Simulation summary

Task: estimate the r2SCAN-L result for Co<sub>4</sub>Mn<sub>3</sub>Fe in Im-3m, No. 229.
Answer: net spin moment 2.13 μB/atom